## clean copper (111) surface, reaction Ru(EtCp)2 → C14H17Ru* + H* (by C-H scission; Ru(EtCp)2 = bis(ethylcyclopentadienyl)ruthenium) at a full inhibitor layer of trichloro(propyl)silane (bound by Si(nPr)Cl3 → SiC3H7Cl2* + Cl*; 2.0 per nm²), less one molecule per cell,, A = 1.48 nm² per cell
r²SCAN+rVV10 results
remark: an unconfirmed saddle; the inhibitors move aside, over an unknown barrier
Bader atomic charge of the Cu atom taking part in the reaction, at the transition state: 0.20 e
Bader atomic charge of the C atom taking part in the reaction, at the transition state: -0.32 e
Bader atomic charge of the H atom taking part in the reaction, at the transition state: -0.10 e